Computed values

We ran DFT (r2SCAN) on the B_i defect in tetragonal Ti2N [P42/mnm] (another low site, B takes a site of N and pushes that atom out, B next to 6 Ti and 1 N, host N displaced off the lattice sites, 0.18 Å from the nearest ideal N site) and found that its B Bader charge is -2.15 e and its boron atomic volume V from Bader partitioning is 15.3 Å3.

When a B atom (bonded to 3 Cl, and to O of the surface) of intact adsorbed BCl3 on hydroxylated (0001) surface of wurtzite ZnO with 5.6 bridging OH groups per nm² (coverage 0.92 per nm²) is calculated with r2SCAN on r2SCAN+rVV10 geometries (remark: the slab has an unscreened polarization field; at best metastable, as a reacted form is lower; a bond of the surface opens), the ground-state q_Bader(B) is 2.11 e, the B Bader charge (core-hole state, incl. hole charge) is 1.14 e and the Bader electrons gained by the adsorbate upon core-hole creation (overestimates the charge transfer) is 0.53.

When a B atom (bonded to 3 H, and to O of the surface) of intact adsorbed BH3 on non-crystalline HfO2 carrying 6.7 OH per nm² of surface (coverage 0.84 per nm²) is calculated with r2SCAN on r2SCAN+rVV10 geometries (remark: one small patch, and a learned potential made the glass), the ground-state q_Bader(B) is 1.92 e, the B Bader charge (core-hole state, incl. hole charge) is 0.41 e and the Bader electrons gained by the adsorbate upon core-hole creation (overestimates the charge transfer) is 0.54.

When a B atom (in B2H5; bonded to 3 H and B, and to 3 Mo of the surface) of the adsorbed product of the step B2H6 → H* + B2H5* (B2H6 dissociates at its B-H bond) on adsorbate-free Mo (110) facet (coverage 0.89 per nm²) is calculated with r2SCAN on r2SCAN+rVV10 geometries (remark: the product may have lower forms), the ground-state q_Bader(B) is 0.77 e, the B Bader charge (core-hole state, incl. hole charge) is -0.62 e and the Bader electrons gained by the adsorbate upon core-hole creation (overestimates the charge transfer) is 1.02.